{"compound": "amorphous Hf0.6Be0.4O1.6 on 4H-SiC", "method": "r2SCAN", "remark": "a learned potential made the glass", "insulator density [g/cm³]": 7.482, "optical permittivity of the dielectric": 3.760}
{"compound": "amorphous P0.5Sc0.5O1.22N0.52/4H-SiC", "method": "r2SCAN", "remark": "a learned potential made the glass", "insulator density [g/cm³]": 2.894, "optical permittivity of the dielectric": 3.411}
{"compound": "amorphous Si2Y2O7/ML WSe2", "method": "r2SCAN", "remark": "a learned potential made the glass; this method failed its lab check", "insulator density [g/cm³]": 3.715, "optical permittivity of the dielectric": 2.924}
{"compound": "amorphous Si0.8Al0.2N1.27/4H-SiC", "method": "r2SCAN", "remark": "a learned potential made the glass", "insulator density [g/cm³]": 2.763, "optical permittivity of the dielectric": 3.829}
{"compound": "amorphous Hf0.9Nd0.1O1.95/4H-SiC", "method": "r2SCAN", "remark": "a learned potential made the glass", "insulator density [g/cm³]": 8.697, "optical permittivity of the dielectric": 4.081}
{"compound": "amorphous Zr0.8La0.2O1.63N0.18/GaN", "method": "r2SCAN", "remark": "a learned potential made the glass", "insulator density [g/cm³]": 5.471, "optical permittivity of the dielectric": 4.767}
{"compound": "amorphous Si0.8Er0.2O1.9 on GaN", "method": "r2SCAN", "remark": "a learned potential made the glass", "insulator density [g/cm³]": 3.374, "optical permittivity of the dielectric": 2.374}
{"compound": "amorphous Lu0.7Y0.3O1.29N0.14/GaN", "method": "r2SCAN", "remark": "a learned potential made the glass", "insulator density [g/cm³]": 7.795, "optical permittivity of the dielectric": 3.911}
{"compound": "amorphous SiN1.04O0.44/Ga2AsP", "method": "r2SCAN", "remark": "a learned potential made the glass; this method failed its lab check", "insulator density [g/cm³]": 2.609, "optical permittivity of the dielectric": 3.225}
{"compound": "amorphous Mg0.9Ga0.1O1.05/4H-SiC", "method": "r2SCAN", "remark": "a learned potential made the glass", "insulator density [g/cm³]": 3.166, "optical permittivity of the dielectric": 2.950}
{"compound": "amorphous SiO2 on Ge", "method": "r2SCAN", "remark": "a learned potential made the glass; this method failed its lab check", "insulator density [g/cm³]": 2.308, "optical permittivity of the dielectric": 2.179}
{"compound": "amorphous SiZrO4/GaSb", "method": "r2SCAN", "remark": "a learned potential made the glass; this method failed its lab check", "insulator density [g/cm³]": 3.390, "optical permittivity of the dielectric": 2.972}
{"compound": "amorphous SiN0.8O0.8/In2AsP", "method": "r2SCAN", "remark": "a learned potential made the glass; this method failed its lab check", "insulator density [g/cm³]": 2.489, "optical permittivity of the dielectric": 2.884}
{"compound": "amorphous Ga2Ti2O7 on GaN", "method": "r2SCAN", "remark": "a learned potential made the glass", "insulator density [g/cm³]": 3.992, "optical permittivity of the dielectric": 3.950}
{"compound": "amorphous Si0.9Al0.1O0.43N1.01/GaN", "method": "r2SCAN", "remark": "a learned potential made the glass", "insulator density [g/cm³]": 2.609, "optical permittivity of the dielectric": 3.268}
{"compound": "amorphous MgSrO2/4H-SiC", "method": "r2SCAN", "remark": "a learned potential made the glass", "insulator density [g/cm³]": 3.736, "optical permittivity of the dielectric": 3.114}